Simulation summary

CsSrH2F (space group P4/mmm) by DFT-HSE06 => calculated lowest direct band-gap energy E_dir 3.773 eV
GaAl5P3Sb3 (space group Pmm2, no. 25) by SCAN0 => calculated lowest direct band-gap energy E_dir 1.611 eV
strontium palladium selenide Sr2PdSe (space group R-3m, no. 166), in the Ba2PdSe lattice by DFT-HSE06 => calculated lowest direct band-gap energy E_dir 0.969 eV
LiLa2CuO2S2 (space group P-4m2, no. 115) by TASK => calculated lowest direct band-gap energy E_dir 3.002 eV
GaAl3B2P6 (space group P3m1) by r2SCAN0 => calculated lowest direct band-gap energy E_dir 2.505 eV
FeSeS (space group Pmn21), +1.5% shear strain between [010] and [001] by SOGGA => calculated lowest direct band-gap energy E_dir 1.075 eV
magnesium nitride (Mg3N2) (space group R-3c, no. 167), under uniaxial strain of +0.5% in the [0001] direction by DFT-PBEsol => calculated lowest direct band-gap energy E_dir 1.225 eV; vs experimental value: unstrained Mg3N2 (anti-bixbyite, Ia-3): band gap = 2.8 eV
tetragonal zircon bismuth vanadate (space group I4_1/amd, no. 141), (001) plane strained biaxially by +2.25%, remaining dimensions unchanged by DFT (LDA) => calculated lowest direct band-gap energy E_dir 2.558 eV